β-Si<sub>3</sub>N<sub>4</sub>(0001) surface terminated with 6.0 NH<sub>2</sub> and 6.0 NH per nm², band of the bend of NH bonded to two Si (mixed with the antisymmetric Si-N stretch of NH bonded to two Si; the higher in wavenumber of 2 such; one mode per cell) at the reacting site before the step N-HfCl(NH2)2* + NH3 → N-Hf(NH2)3* + HCl (earlier: HfCl4 binds at N-H and loses Cl as HCl, then NH3 replaces the grafted group's Cl with NH2, releasing HCl (twice)), 1.5 nm² cell | GGA-PBEsol (remark: such values missed their lab check in r2SCAN+rVV10) | harmonic vibrational frequency: 1117 cm^-1
OH-terminated α-cristobalite SiO<sub>2</sub>(101) with 4.9 single Si-OH groups per nm², band of the antisymmetric C-H stretch of CH3 bonded to Si (6 modes per cell) at the reacting site before the step O-SiMe3* + ZrCp(NMe2)3 → O-Zr(C5H5)(NMe2)2* + SiMe3(NMe2) (earlier: SiMe3(NMe2) binds at O-H and loses NMe2 as HNMe2), 1.6 nm² cell | GGA-PBEsol (remark: such values missed their lab check in r2SCAN+rVV10) | intensity-weighted harmonic frequency ΣI_iω_i/ΣI_i: 3036 cm^-1